Calculations on a polar tetragonal (P4mm) BaTiO3(001) slab between the (001) faces of two short-circuited palladium electrodes (16 cation planes thick, ending in TiO2 below and BaO above, fcc Pd strained to fit the film, abrupt single-domain model, polarized toward the top interface, reached by spontaneous reversal from the opposite polarity, planes counted from the interface that the polarization points away from) with r2SCAN+rVV10 (remark: not checked against measurements) yield a Fermi-level density of states of cation layer 7 of 8.9e-06 per eV per cation, a Fermi-level density of states of cation layer 8 of 1.2e-07 per eV per cation, a Fermi-level density of states of cation layer 9 of 2.1e-06 per eV per cation, a Fermi-level density of states of cation layer 10 of 4.4e-08 per eV per cation, a Fermi-level density of states of cation layer 11 of 3.3e-05 per eV per cation and a Fermi-level density of states of cation layer 12 of 1.9e-06 per eV per cation.
Calculations on a wurtzite Al0.67Sc0.33N(0001) film sandwiched between two Pt(111) electrodes under short-circuit boundary conditions (8 cation planes thick, ordered alloy with zigzag chains of the rarer cation, fcc Pt strained to fit the film, abrupt single-domain model, with 2/3 N added for each outermost cation at its top interface, polarized toward the top interface, planes counted from the interface that the polarization points away from) with r2SCAN+rVV10 (remark: not checked against measurements) yield a Fermi-level density of states of cation layer 7 of 0.0018 per eV per cation and a Fermi-level density of states of cation layer 8 of 0.010 per eV per cation.
With r2SCAN+rVV10, we obtain for a shorted capacitor of tetragonal (P4mm) PbTiO3 (001) between SrO-ended SrRuO3(001) electrodes (9 cation planes thick, ending in TiO2, cubic perovskite SrRuO3 strained to fit the film, abrupt single-domain model, polarity named as it started, planes counted from the interface that the polarization points away from) (remark: not checked against measurements; the film lost most of its polarization as it relaxed) a Fermi-level density of states of cation layer 7 of 0.00023 per eV per cation, a Fermi-level density of states of cation layer 8 of 0.0017 per eV per cation and a Fermi-level density of states of cation layer 9 of 0.013 per eV per cation.
Calculations on an orthorhombic (Pca2_1) Hf0.5Zr0.5O2(001) ferroelectric capacitor with Ti-terminated TiN(111) electrodes at zero bias (8 cation planes thick, ordered alloy, rock-salt TiN strained to fit the film, abrupt single-domain model, polarization counted from cubic fluorite, with Ti in place of all the outermost cations at its top interface, polarized away from the top interface, planes counted from the interface that the polarization points away from) with r2SCAN+rVV10 (remark: not checked against measurements; the film became distorted at an interface) yield a Fermi-level density of states of cation layer 7 of 0.047 per eV per cation and a Fermi-level density of states of cation layer 8 of 0.31 per eV per cation.